When a (210)-oriented surface of rock salt chromium mononitride in Fm-3m, cubic is calculated with r2SCAN, the γ_surf is 2.46 J m-2.
We ran PET-MAD, on structures that it relaxed and DFT didn't on a (131)-oriented surface of Ti5ZrN6 in C2/m, monoclinic (remark: on (131), O next to Zr, H to N) and found that its dissociative adsorption energy of H2O with fragments on neighboring sites, relaxed and evaluated with a machine-learned potential is -0.86 eV.
When Bi2Sr2S5 in Pnma, orthorhombic is calculated with HSE06+D3, the ΔHf is -1.34 eV atom⁻¹.
We ran r2SCAN on MnHfSb2 in P-3m1, trigonal and found that its elongation of the equilibrium morphology is 1, its equilibrium morphology flatness is 1.09, its surface area fraction of the dominant form on the equilibrium crystal shape is 51 %, its surface energy weighted by Wulff facet area fractions is 0.85 J m-2, its formation energy E_f of 5 nm NPs is -0.277 eV atom⁻¹ and its Wadell sphericity of the Wulff polyhedron is 0.91.
We ran r2SCAN on OsMnTa2 in Fm-3m, cubic and found that its ΔHf is -0.25 eV atom⁻¹.
We ran r2SCAN on Mg2CaF6 in P4_2/mnm, tetragonal and found that its calculated minimum direct band gap is 7.78 eV.
When Ni3Ca2O8 in C2/m, monoclinic is calculated with r2SCAN, the ΔHf is -1.70 eV atom⁻¹.
When Cs2UO4 (cesium monouranate) in I4/mmm, tetragonal is calculated with r2SCAN (on a learned potential's structures, which DFT didn't relax again where its forces were small, with any size correction from that potential's own relaxations) (remark: here with no correction for the supercell's size), the O vacancy migration barrier along the lowest-energy path is 0.76 eV.